Computed values

Pb₃ZrTi₂O₉ [Cm] was studied in DFT-r2SCAN, where its average electronic permittivity εel equals 6.00, its average polar optical phonon (POP) energy equals 56 meV and its average phonon energy equals 37 meV.